r²SCAN+SOC run on Mn5Si3-type Y5Si3, Sn dopant on a Si site, substituted fraction x = 1/12 finished: density of states N(E) averaged over approximately EF ± 0.4 eV = 0.564 states/eV per atom
HSE06 run on BaAuSn (Imm2), neutral Au vacancy, 24-site supercell finished: density of states N(E) averaged over approximately EF ± 0.4 eV = 0.214 states/eV per atom
r²SCAN+SOC run on MgY2Sc (P4mm), neutral Y vacancy (next to 4 Sc and 8 Y), 32-site supercell finished: density of states N(E) averaged over approximately EF ± 0.4 eV = 1.354 states/eV per atom
HSE06 run on Y2PTe (R-3m), As dopant on a P site, x_As = 25% finished: density of states N(E) averaged over approximately EF ± 0.4 eV = 0.305 states/eV per atom
r2SCAN run on Ta2NbCo9 (R-3m) finished: density of states N(E) averaged over approximately EF ± 0.4 eV = 0.871 states/eV per atom, polycrystalline shear modulus in the Voigt-Reuss-Hill approximation = 140.8 GPa, Young's modulus E in the Hill approximation = 359.7 GPa, C11 = 467.6 GPa, C12 = 180.7 GPa, C13 = 154.4 GPa
r2SCAN run on MgLaZnIn2 (I-4m2), Si dopant on an In site, substituted fraction x = 1/10 finished: density of states N(E) averaged over approximately EF ± 0.4 eV = 0.305 states/eV per atom
HSE06 run on RhCo3Ni2 (Pm) finished: density of states N(E) averaged over approximately EF ± 0.4 eV = 0.347 states/eV per atom, degree of spin polarisation around EF = -40.16 %, largest local magnetic moment (spin contribution) = 2.218 μB
r2SCAN run on TaAu5 (P4/mmm), neutral Ta vacancy, 24-site supercell finished: density of states N(E) averaged over approximately EF ± 0.4 eV = 0.417 states/eV per atom
r²SCAN+D3(BJ) run on Sr2MgZn (P4/mmm) finished: density of states N(E) averaged over approximately EF ± 0.4 eV = 0.756 states/eV per atom
LDA run on Li3BaNb4O12 (Im-3), Au dopant on a Li site, substituted fraction x = 1/6 finished: density of states N(E) averaged over approximately EF ± 0.4 eV = 0.144 states/eV per atom
PBEsol run on VPt8 (I4/mmm), Li dopant on a Pt site (next to 10 Pt and 2 V), substituted fraction x = 1/24 finished: density of states N(E) averaged over approximately EF ± 0.4 eV = 0.892 states/eV per atom
HSE06 run on SrNiSi2 (R3m), neutral H interstitial defect, 32-site supercell finished: density of states N(E) averaged over approximately EF ± 0.4 eV = 0.183 states/eV per atom
HSE06 run on Rb2Cu2HfTe4 (C2/m) finished: density of states N(E) averaged over approximately EF ± 0.4 eV = 0.045 states/eV per atom
HSE06 run on TaW2MoSe8 (P-6m2), neutral Mo on the Se site (site 2 of 4), 36-site supercell finished: density of states N(E) averaged over approximately EF ± 0.4 eV = 0.310 states/eV per atom
r²SCAN+rVV10 run on Ti2Ir2Co2ZnGa (P-4m2) finished: density of states N(E) averaged over approximately EF ± 0.4 eV = 0.341 states/eV per atom, degree of spin polarisation around EF = 53.36 %, largest local magnetic moment (spin contribution) = 1.086 μB
r2SCAN run on RuNiSi (P3m1) finished: density of states N(E) averaged over approximately EF ± 0.4 eV = 0.563 states/eV per atom